First-principles data

α-quartz silica, complex formed by germanium at the silicon position and the lithium interstitial, in the q = +1 charge state by DFT-r2SCAN → Bader atomic charge at a single O site (distance to defect centre: 3.0 Å) -1.64 e, Bader atomic charge at a single O site (distance to defect centre: 3.1 Å) -1.45 e, Bader atomic charge at a single O site (distance to defect centre: 3.2 Å) -1.63 e, Bader atomic charge at a single Si site (distance to defect centre: 3.4 Å) 3.25 e, Bader atomic charge at a single O site (distance to defect centre: 3.4 Å) -1.63 e, Bader atomic charge at a single Si site (distance to defect centre: 3.6 Å) 3.25 e
hydroxylated hexagonal La2O3(0001), with 10.0 OH per nm², surface O atom (bonded to H and La, and to Hf of the adsorbate; donating an H bond to O; 0.2 Å above the adsorbate-free surface's top heavy atom) beside the adsorbed product of the step O-Hf(C5H5)(NMe2)2* + H2O → O-Hf(C5H5)(NMe2)(OH)* + HNMe2 (earlier: HfCp(NMe2)3 binds at O-H and loses NMe2 as HNMe2), coverage 0.83 per nm² by r2SCAN on r2SCAN+rVV10 geometries (remark: one of several forms of this termination; the surface is metastable, as it has a lower form; the product may have lower forms; a little less sure, as it converged slowly) → final-state Bader charge of O, including the core-hole charge -0.85 e
m-hafnia, complex formed by fluorine at the oxygen position and lanthanum at the hafnium position, charge state 0, at the O site coordinated by 3 Hf at 2.04–2.14 Å by DFT-r2SCAN → Bader atomic charge at a single O site (distance to defect centre: 3.0 Å) -1.30 e, Bader atomic charge at a single O site (distance to defect centre: 3.2 Å) -1.36 e, Bader atomic charge at a single O site (distance to defect centre: 3.3 Å) -1.35 e, Bader atomic charge at a single O site (distance to defect centre: 3.4 Å) -1.34 e, Bader atomic charge at a single O site (distance to defect centre: 3.6 Å) -1.30 e, Bader atomic charge at a single Hf site (distance to defect centre: 3.7 Å) 2.63 e
monoclinic zirconium dioxide [#14], complex formed by hafnium at the zirconium position and silicon at the zirconium position, in the q = 0 charge state by DFT-r2SCAN → Bader atomic charge at a single O site (distance to defect centre: 0.8 Å) -1.50 e, Bader atomic charge at a single O site (distance to defect centre: 1.8 Å) -1.30 e, Bader atomic charge at a single O site (distance to defect centre: 2.5 Å) -1.51 e, Bader atomic charge at a single O site (distance to defect centre: 2.6 Å) -1.30 e, Bader atomic charge at a single O site (distance to defect centre: 2.7 Å) -1.35 e, Bader atomic charge at a single O site (distance to defect centre: 2.8 Å) -1.49 e
hydroxylated wurtzite ZnO(10-10), with 3.0 terminal OH, 3.0 bridging OH and 3.0 H2O per nm², O atom (in C4H10AlO; bonded to C and Al; accepting an H bond from O) of the adsorbed product of the step O-H* + AlMe2(OiPr) → O-AlMe(OiPr)* + CH4, coverage 0.75 per nm² by r2SCAN on r2SCAN+rVV10 geometries (remark: the product may have lower forms) → ground-state q_Bader(O) -1.38 e, final-state Bader charge of O, including the core-hole charge -0.78 e, change in adsorbate Bader electron population from the ground state to the core-hole state (overestimates electron transfer) 0.14